Calculated properties

At the r²SCAN level, the (100) surface plane of L12 FePd₃ (Pm3̄m) (outermost layer 2 Pd, subsurface FePd) shows a work function of 4.76 eV.

According to r²SCAN, the (101̄0) surface plane of YMgCu₂ (P6₃/mmc) (outermost layer 2 Mg, subsurface YCu₂) has a work function of 3.38 eV.

According to r²SCAN, the (101) surface plane of Ba₄LaO₅ (I4) (outermost layer a half layer of O, subsurface Ba, O, Ba and O) has a work function of 2.25 eV.

At the r²SCAN level, the (101) surface plane of TbAu₂Si₂ (I4/mmm) (outermost layer Au, subsurface Si) shows a work function of 4.80 eV.

At the r²SCAN level, the (101) surface plane of CaPtSi₃ (I4mm) (outermost layer Ca, subsurface Si) shows a work function of 2.25 eV.

At the r²SCAN level, the (110) surface plane of V₇Ge (Pm3̄) (outermost layer a half layer of V, subsurface 2 V and VGe) shows a work function of 3.88 eV.

At the r²SCAN level, the (101̄1) surface plane of MgB₉N (R3̄m) (outermost layer 3 B, subsurface B) shows a work function of 4.84 eV.

According to r²SCAN, the (101̄1) surface plane of Nb₂CP (P6₃/mmc) (outermost layer P, subsurface Nb and C) has a work function of 4.35 eV.

According to r²SCAN, the (100) surface plane of Sr₃Pt₄Si₂ (C2/m) (outermost layer Sr, subsurface PtSi) has a work function of 2.85 eV.

According to r²SCAN, the (100) surface plane of Li₂AgSn (F4̄3m) (outermost layer a half layer of LiAg, subsurface LiSn) has a work function of 3.39 eV.

According to r²SCAN, the (221) surface plane of δ-Ni₅Ga₃ (outermost layer NiGa, subsurface Ni₃Ga) has a work function of 4.90 eV.

According to r²SCAN, the (100) surface plane of Y₄RhAl (F4̄3m) (outermost layer 2 Al, subsurface Y) has a work function of 3.48 eV.

At the r2SCAN+rVV10 level, the (0001) surface plane of Sb₈S₉ (R3̄m) (outermost layer Sb, subsurface Sb) shows a work function of 4.70 eV.

According to r²SCAN, the (011̄2) surface plane of shandite-type Ni₃In₂S₂ (outermost layer NiIn₂, subsurface S) has a work function of 4.28 eV.

According to r²SCAN, the (001) surface plane of Fe₁₁Si (Cmmm) (outermost layer 3 Fe, subsurface 3 Fe and 3 Fe) has a work function of 3.71 eV.

According to r²SCAN, the (101) surface of Ni3Ge2 (Pmma) (ending in Ge over Ni) has a work function of 4.74 eV.

At the r²SCAN level, the (112̄0) surface plane of Zr₆MnGe₂ (P6̄2m) (outermost layer 2 Zr, subsurface MnGe₂) shows a work function of 3.39 eV.

At the r²SCAN level, the (001) surface plane of ZrMnGe (Pnma) (outermost layer Mn, subsurface Mn) shows a work function of 3.91 eV.

According to r²SCAN, the (101) surface plane of CaAuZnSi₂ (I4̄m2) (outermost layer Ca, subsurface Au) has a work function of 2.11 eV.

At the r²SCAN level, the (011̄2) surface plane of Hf₂Ru₃Sb₂ (R3m) (outermost layer Ru, subsurface 2 Hf) shows a work function of 3.96 eV.

According to r²SCAN, the (100) surface plane of V₂C (Pnma) (outermost layer V, subsurface C) has a work function of 3.33 eV.

At the r²SCAN level, the (100) surface plane of A15 Ti₃Ir (outermost layer Ti, subsurface Ti₂Ir) shows a work function of 3.47 eV.

According to r²SCAN, the (010) surface plane of AuV₂S₄ (Imm2) (outermost layer Au, subsurface 2 S) has a work function of 4.64 eV.

According to r²SCAN, the (101) surface plane of MnFeCuGe₂ (Pmma) (outermost layer Ge, subsurface MnCu) has a work function of 4.58 eV.

At the r²SCAN level, the (010) surface plane of Y₄Co₄Ga (C2/m) (outermost layer Y₄Co₄Ga, subsurface Y₄Co₄Ga) shows a work function of 3.54 eV.

According to r²SCAN, the (110) surface of UPt4Au (F-43m) (ending in UPt2Au over 2 Pt) has a work function of 4.21 eV.

At the r²SCAN level, the (0001) surface plane of LaNiSb (P6₃/mmc) (outermost layer NiSb, subsurface La) shows a work function of 5.13 eV.

According to r²SCAN, the (112̄0) surface plane of MgRh₆As₄ (P6̄m2) (outermost layer RhAs, subsurface Rh) has a work function of 4.55 eV.

At the r²SCAN level, the (01-1) surface of CuZr5S10 (P1) (ending in Cu over 5 S) shows a work function of 4.67 eV.

According to r²SCAN, the (110) surface of ZnSe (Fm-3m) (ending in ZnSe over ZnSe) has a work function of 5.11 eV. Experiment gives ZnSe (F-43m) a work function of 4.84 eV.

According to r2SCAN+rVV10, the (011) surface of La5AuSe4 (Immm) (ending in half a plane of Au over La) has a work function of 2.76 eV.

According to r2SCAN+rVV10, the (100) surface of Y6Ge2Te3S (C2/m) (ending in Y over GeTe) has a work function of 3.43 eV.